First-principles data

PBE0-D3(BJ) predicts that the gas-phase reaction Zr(GeH3)Cl3 → ZrCl3 + GeH3 has a length of the Zr-Ge bond to the dissociating ligand before dissociation of 2.737 angstrom, a total Mayer-Wiberg bond order to the leaving ligand of 0.91, a relaxed force constant of the breaking bond of 113 N/m, an atoms-in-molecules (AIM) charge on the leaving ligand in the reactant of -0.34 e and a De to unrelaxed fragments of 244 kJ mol⁻¹.